Simulation summary

According to ωB97M-V/SMD//B3LYP-D4, Si-O scission by HF with H<sub>3</sub>PO<sub>4</sub> (aqueous, SiO<sub>2</sub> modeled as the cluster Si(OSiH<sub>3</sub>)<sub>2</sub>F-OSiH<sub>3</sub>) (3 further explicit waters, etchant at 1 mol/L, its parts already together, associative path) (remark: this method missed its lab check) has an electronic energy change from the isolated reactants to the product complex of -36.5 kJ mol⁻¹.